O solute at the Σ9(221)[11̄0] STGB in fcc Ir, on the Ir site under the strongest compression, 1 solute/0.89 nm²
functional: r2SCAN
remark: this method missed its lab check; the solute relaxes over 1 Å off that site
segregation energy from a substitutional site in bulk Ir (negative if bound): -0.21 eV

Cl at the coincidence boundary between Ir (111) and TiN (001), A = 1.02 nm² per solute, coincidence lattice of 16:11 surface meshes, azimuthal rotation 4.3°, TiN strained by 3.6% and 0.3%
functional: PBEsol
remark: not checked against measurements; an idealized interface, with no sites tried inside the TiN
segregation energy from a substitutional site in bulk Ir (negative if bound) (most stable site): -2.25 eV